| Compound | Space group | System | Theory | Remark | Substitution energy [eV] |
|---|---|---|---|---|---|
| Ag3FO4S | P-43m | point defect Na_Ag, 1-in-12 replacement | optB88-vdW | doubtful: it includes the strain energy of another functional's geometry | -3.47 |
| L21 AlCo2Ti | - | point defect Pb_Al, 1-in-8 replacement | r2SCAN | - | 2.43 |
| AlCu2GaSe4 | I-42m | point defect Zn_Al, 1-in-5 replacement | HSE06 | doubtful: it includes the strain energy of another functional's geometry | 1.32 |
| wurtz-stannite Ag2CdGeS4 | - | point defect Hg_Cd, 1-in-4 replacement | r2SCAN | - | 1.19 |
| SrSnO3 | Imma | Si substituting for O (3-fold site), 1 in 18 | HSE06 | - | 8.23 |
| rock-salt MnN | Fm-3m | point defect Pb_Mn, 1-in-16 replacement | SCAN+rVV10 | not the ground state; doubtful: it includes the strain energy of another functional's geometry | 5.57 |
| CCa2GeNi6 | R-3m | point defect Ag_Ni, 1-in-24 replacement | PBEsol | - | 1.08 |
| Ag7Al | P4/mmm | point defect Ni_Al, 1-in-4 replacement | HSE06 | doubtful | 1.00 |
| Cd4HgSeTe4 | P1 | Zn substituting for Cd (site 4 of 4), 1 in 12 | MACE-MPA-0 (machine-learned potential) | - | 0.00 |
| Ag2AlTe4Zn | I-4 | point defect In_Al, 1-in-4 replacement | HSE06 | - | 0.32 |
| KRbS4Sb2 | C2 | point defect Sn_Sb (site 2 of 2), 1-in-8 replacement | LDA | doubtful: it includes the strain energy of another functional's geometry | 0.23 |
| β-P2W | - | point defect Mg_W, 1-in-12 replacement | r²SCAN+SOC | doubtful: it includes the strain energy of another functional's geometry | 1.50 |
| GePdTi | P31m | point defect Ta_Ti, 1-in-9 replacement | mBEEF | doubtful: it includes the strain energy of another functional's geometry | 1.05 |
| WAlO4 | Cmmm | Au substituting for W, 1 in 4 | r2SCAN | - | 6.43 |
| In2Mg6Zn | P-62m | point defect Cu_Mg (12-fold site), 1-in-18 replacement | SevenNet-0 (machine-learned potential) | - | 0.21 |
| WNi4 | C2/m | Pt substituting for Ni, 1 in 24 | HSE06 | - | -0.56 |
| Cu7Si | Fm-3m | Ge substituting for Si, 1 in 4 | GAM | doubtful: it includes the strain energy of another functional's geometry | 0.67 |
| Sc2Pd | Fd-3m | Lu substituting for Sc (14-fold site), 1 in 16 | r2SCAN | - | 0.02 |
| Cu4In3Sn | Pmm2 | Hg substituting for In (site 2 of 3), 1 in 12 | AM05 | doubtful: it includes the strain energy of another functional's geometry | -0.02 |
| Zn2Ti3O8 | C2/m | Sb substituting for Zn, 1 in 4 | HSE06 | - | 2.50 |
| AgMgO6Se2 | C2/m | point defect Bi_Se, 1-in-6 replacement | mBEEF | doubtful: it includes the strain energy of another functional's geometry | 1.18 |
| AlB2-type B2Nb | P6/mmm | point defect Au_Nb, 1-in-8 replacement | LDA | doubtful: it includes the strain energy of another functional's geometry | 5.91 |
| Si3Ta5 | Fmmm | point defect Ag_Ta (11-fold site), 1-in-20 replacement | PBEsol | - | 2.53 |
| Ni3PdSc4 | R-3m | point defect Au_Pd, 1-in-4 replacement | PBEsol | - | 0.22 |